Q: What does r2SCAN meta-GGA give for scheelite-type AgReO4?
A: The length of lattice vector a is 5.361 Å, the lattice constant c is 11.57 Å, the density ρ is 7.151 g/cm3, the mean nearest-neighbor separation is 1.875 Å and the shortest interatomic distance d_min is 1.751 Å.
As measured, it has a = 5.35 Å (scheelite type) and a density of 6.96 g/cm³.

Task: estimate the DFT (PBE) result for a (111) film of Be2B (thickness of about 11 Å, with substitution of the outermost Be by Mn).
Answer: mean nearest-neighbor separation 1.987 Å, distance between the outermost atomic planes 9.819 Å and substituent–host nearest-neighbor distance in the film 2.052 Å

Task: estimate the DFT (PBE) result for PbSe [Cmcm] (remark: doubtful: it includes the strain energy of another functional's geometry).
Answer: ΔHf -0.5 eV/atom
When PbSe (Fm-3m) is measured, the formation enthalpy is -102.9 kJ/mol, or -0.5332 eV/atom (298 K).

Q: What does DFT-LDA give for the (11-20) facet of alpha-Ti (film thickness 5.9 Å) (remark: doubtful)?
A: The electronic DOS in a window of about ±0.2 eV centered on the Fermi energy is 1.295 states/eV per atom.

Task: estimate the HSEsol result for the (100) facet of orthorhombic TaVO5 [Pmn2_1] (film thickness 9.4 Å).
Answer: ionization potential 7.7 eV

Q: What does SevenNet-0 (machine-learned potential) give for hexagonal Hg3Li [P6_3/mmc]?
A: The volume is 23 Å³ per atom.

Task: estimate the PBE+D3 result for a sheet of In2SeS [R3m] (2 layers) (remark: doubtful).
Answer: ionization potential 5.7 eV

Q: What does DFT (PBEsol) give for tin substituting for arsenic in trigonal CaMg2As2 [P-3m1] (sublattice concentration 1/12)?
A: The length of lattice vector a is 4.366 Å, the lattice constant c is 7.079 Å, the average distance from the dopant site to its 7 nearest neighbors is 2.928 Å and the relative change in mean atomic volume is 1.859 %.